DFT results

* AsGaInN (space group R3m), at 1 GPa: PBE+rVV10L density of states within about 0.2 eV of the Fermi level 0.241 states/eV per atom
* Fe2Mn (space group C2/m), -0.8% biaxial strain in the (010) plane: MEAM (force field) volume 12.0 Å³ per atom